Task: estimate the VASP (PBEsol with hybrid band edges) result for GeO2 grown in a hydrogen ambient (10^0 bar, 1000 °C, anion share 1) with Al at a doping level of 10^15.1 cm⁻³ and given a post-growth anneal at 1000 °C (remark: hydrogen from H2 or its compound with the anion, whichever gives it the lower chemical potential).
Answer: Fermi level at 300 K 0.485 eV, acceptor level 0.313 eV, log10 of the compensating charge per cm³ 14.8 and supersaturation -1.80 eV

Task: estimate the VASP (PBEsol with hybrid band edges) result for GeO2 with 25% SnO2, doped with 10^15.8 cm⁻³ Ga, grown at 1000 °C with anion share 0.9 and 10^0 bar of hydrogen, annealed at 1000 °C (remark: hydrogen from H2 or its compound with the anion, whichever gives it the lower chemical potential).
Answer: Fermi level at 300 K 0.678 eV, log10 of the compensating charge per cm³ 15.5, log10 of the solubility per cm³ 18.34 and supersaturation -1.26 eV

Task: estimate the DFT code (r2SCAN) result for magnesium-doped GaN with a dopant concentration of 10^15.5 cm⁻³, grown at 750 °C and anion share 1.
Answer: Fermi level at 300 K 0.273 eV

Task: estimate the VASP (PBEsol) result for ZnO, doped with 10^16.5 cm⁻³ Na, grown at 1100 °C with anion share 1 and 10^0 bar of hydrogen, annealed at 900 °C (remark: hydrogen from H2 or its compound with the anion, whichever gives it the lower chemical potential).
Answer: Fermi level at 300 K 0.229 eV, acceptor level 0.234 eV, log10 of the solubility per cm³ 20.66 and supersaturation -1.47 eV

Task: estimate the DFT code (r2SCAN) result for AlN grown in a hydrogen ambient (10^−1 bar, 1400 °C, anion share 1) with Mg at a doping level of 10^17.85 cm⁻³ and given a post-growth anneal at 800 °C (remark: hydrogen from H2 or its compound with the anion, whichever gives it the lower chemical potential).
Answer: Fermi level at 300 K 0.214 eV and supersaturation -0.958 eV

Task: estimate the VASP (PBEsol with hybrid band edges) result for ZnO grown in a hydrogen ambient (10^−1 bar, 500 °C, anion share 1) with Ag at a doping level of 10^15 cm⁻³ and given a post-growth anneal at 500 °C (remark: hydrogen from H2 or its compound with the anion, whichever gives it the lower chemical potential).
Answer: Fermi level at 300 K 1.70 eV, acceptor level 1.80 eV, log10 of the compensating charge per cm³ 12.76, log10 of the solubility per cm³ 14.12 and supersaturation 0.137 eV

Task: estimate the DFT code (r2SCAN) result for AlN, doped with 10^15.7 cm⁻³ Mg and 10^19 cm⁻³ In, grown at 1100 °C with anion share 1 and 10^0 bar of hydrogen, annealed at 850 °C (remark: hydrogen from H2 or its compound with the anion, whichever gives it the lower chemical potential).
Answer: Fermi level at 300 K 0.292 eV, acceptor level 0.309 eV and supersaturation -0.370 eV

Q: What does our DFT code (r2SCAN) give for aluminum-doped SnO2 with a dopant concentration of 10^16 cm⁻³, grown at 1300 °C and anion share 1?
A: The Fermi level at 300 K is 0.233 eV, the acceptor level is 0.200 eV, the log10 of the solubility per cm³ is 19.24 and the supersaturation is -1.21 eV.